## ordered W0.5Mo0.5Se2 in Cmm2
r2SCAN and r2SCAN+rVV10 results
remark: signs depend on the cell's orientation
electrons' part of the Pockels coefficient (r23): 0.26 pm/V
electrons' part of the Pockels coefficient (r13): -0.18 pm/V
electrons' part of the Pockels coefficient (r51): -0.19 pm/V
electrons' part of the Pockels coefficient (r33): 0.12 pm/V
electrons' part of the Pockels coefficient (r42): 0.11 pm/V

## Cs3B6H12Se4Br in P63mc
DFT (r2SCAN) results
remark: signs depend on the cell's orientation
electrons' part of the Pockels coefficient (r33): -0.50 pm/V
electrons' part of the Pockels coefficient (r13): 0.03 pm/V
electrons' part of the Pockels coefficient (r51): 0.03 pm/V

## MgGa2SnAs4 in I-42m
r2SCAN and r2SCAN+rVV10 results
remark: signs depend on the cell's orientation
electrons' part of the Pockels coefficient (r63): -4.03 pm/V
electrons' part of the Pockels coefficient (r41): -3.92 pm/V

## yttrium molybdate (Y2Mo3O12) in P-421m
DFT (r2SCAN) results
remark: signs depend on the cell's orientation
electrons' part of the Pockels coefficient (r63): -0.70 pm/V
electrons' part of the Pockels coefficient (r41): -0.67 pm/V

## TlZnAsO4 in P21
DFT (r2SCAN) results
remark: signs depend on the cell's orientation
electrons' part of the Pockels coefficient (r22): -0.90 pm/V
electrons' part of the Pockels coefficient (r43): 0.39 pm/V
electrons' part of the Pockels coefficient (r32): 0.39 pm/V
electrons' part of the Pockels coefficient (r52): -0.04 pm/V
electrons' part of the Pockels coefficient (r41): -0.03 pm/V
electrons' part of the Pockels coefficient (r61): 0.20 pm/V

## platinum(IV) sulfide (PtS2) in P63mc
r2SCAN and r2SCAN+rVV10 results
remark: signs depend on the cell's orientation
electrons' part of the Pockels coefficient (r33): 4.89 pm/V
electrons' part of the Pockels coefficient (r51): 1.55 pm/V
electrons' part of the Pockels coefficient (r13): 0.78 pm/V

## La4NS3Cl3 in P63mc
DFT (r2SCAN) results
remark: signs depend on the cell's orientation
electrons' part of the Pockels coefficient (r33): -1.17 pm/V
electrons' part of the Pockels coefficient (r13): 0.29 pm/V
electrons' part of the Pockels coefficient (r51): 0.27 pm/V

## Mg2VN3 in Cmc21
DFT (r2SCAN) results
remark: signs depend on the cell's orientation
electrons' part of the Pockels coefficient (r33): 2.84 pm/V
electrons' part of the Pockels coefficient (r23): -1.46 pm/V
electrons' part of the Pockels coefficient (r42): -1.33 pm/V
electrons' part of the Pockels coefficient (r13): -0.99 pm/V
electrons' part of the Pockels coefficient (r51): -0.92 pm/V